A neutral missing oxygen atom (v_{O}) in α-UOF₄ (36-atom cell, from the pure elements) was studied in SevenNet-0 (machine-learned potential), where its defect formation enthalpy ΔH_f equals 0.7 eV. A neutral gallium-on-gold antisite defect (Ga_{Au}) (site 2 of 3) in La₂Au₄Ga₃Sb [P4̄m2] (30-atom cell, from the pure elements) was studied in BEEF-vdW (remark: doubtful: it includes the strain energy of another functional's geometry), where its defect formation enthalpy ΔH_f equals 0.0 eV. Within optB88-vdW, a neutral Sb-on-Te antisite (next to 2 Bi, 3 Li and 1 Sb) in Li2BiSbTe4 [P2/m] (32-atom cell, from the pure elements) (remark: doubtful: it includes the strain energy of another functional's geometry) is found to have a defect formation enthalpy ΔH_f of 1.0 eV. A neutral indium-on-aluminum antisite defect (In_{Al}) in InAlPSb [P2₁/m] (32-atom cell, from the pure elements) was studied in DFT (r2SCAN), where its defect formation enthalpy ΔH_f equals 0.5 eV. Within DFT (r2SCAN), a neutral silver-on-gold antisite defect (Ag_{Au}) (site 2 of 2) in Au₂Ag [Pnma] (24-atom cell, Au-rich) is found to have a defect formation enthalpy ΔH_f of 0.1 eV. Within DFT (r2SCAN), a neutral missing gallium atom (v_{Ga}) (site 3 of 6) in Ga₆NAs₄Sb [Cm] (36-atom cell, from the pure elements) is found to have a defect formation enthalpy ΔH_f of 1.8 eV. A neutral zinc-on-copper antisite defect (Zn_{Cu}) in MgScCuZn [F4̄3m] (32-atom cell, from the pure elements) was studied in SOGGA (remark: doubtful: it includes the strain energy of another functional's geometry), where its defect formation enthalpy ΔH_f equals -0.3 eV. Within PET-OMat-S (machine-learned potential), a neutral lanthanum-on-calcium antisite defect (La_{Ca}) (site 1 of 2) in Ca₃LaSn₁₂ [P4/mmm] (32-atom cell, from the pure elements) is found to have a defect formation enthalpy ΔH_f of -0.8 eV.